Computed values

La2Cu2O5 (#55), +2.4% biaxial strain in (001), no Poisson relaxation
functional: r²SCAN
mean distance to the nearest neighbour: 2.051 Å
shortest distance from Cu to its first shell of neighbours: 1.922 Å
longest distance from Cu to its first shell of neighbours: 1.972 Å

YSc2Ga2N5 (#160), in the unit cell of YSc2In2N5
functional: r²SCAN
mean distance to the nearest neighbour: 2.299 Å
mean distance from the Ga site to its 6 nearest neighbours: 2.277 Å

CS14 (#166), +3% biaxial strain in (0001), no Poisson relaxation
functional: HSE06+D3
mean distance to the nearest neighbour: 1.940 Å
shortest distance from C to its first shell of neighbours: 1.542 Å
longest distance from C to its first shell of neighbours: 1.542 Å

ZrNi8 (#139), in the unit cell of ZrIr8
functional: r²SCAN
mean distance to the nearest neighbour: 2.664 Å
mean distance from the Ni site to its 12 nearest neighbours: 2.756 Å

Ru13Ir3 (#123), in the unit cell of Fe13Ir3
functional: r²SCAN
mean distance to the nearest neighbour: 2.515 Å
mean distance from the Ru site to its first shell of neighbours: 2.652 Å

Co2Pt (Cmcm), spins 90° spiral
functional: PBEsol
mean distance to the nearest neighbour: 2.519 Å

TiNi4Al3 (#139), in the unit cell of TiNi4In3
functional: r²SCAN
mean distance to the nearest neighbour: 2.662 Å
mean distance from the Al site to its first shell of neighbours: 2.807 Å

Hf2Ti2IrCu (#123), -3.6% biaxial strain in (001), no Poisson relaxation
functional: r²SCAN
mean distance to the nearest neighbour: 2.699 Å
shortest distance from Ir to its first shell of neighbours: 2.645 Å
longest distance from Ir to its first shell of neighbours: 2.645 Å

TiCoSi (#189), +1.5% [11-20]/[0001] shear strain
functional: r²SCAN
mean distance to the nearest neighbour: 2.394 Å
shortest distance from Co to its first shell of neighbours: 2.312 Å
longest distance from Co to its first shell of neighbours: 2.947 Å

W2VS5Te (#156), in the unit cell of W2ZrS5Te
functional: r2SCAN+D3(BJ)
mean distance to the nearest neighbour: 2.460 Å
mean distance from the V site to its 6 nearest neighbours: 2.410 Å

Ga2TeS (R3m), -3% uniaxial strain along [1-100], other dimensions held
functional: HSE06+D3
mean distance to the nearest neighbour: 2.441 Å
shortest distance from Ga to its first shell of neighbours: 2.376 Å
longest distance from Ga to its first shell of neighbours: 2.591 Å

VHf3S4Te4 (#156), +2.4% [11-20]/[0001] shear strain
functional: r2SCAN+rVV10
remark: doubtful: the cells may differ in a second way, such as a distortion that only some of them made, so their differences needn't come from the stated change
mean distance to the nearest neighbour: 2.639 Å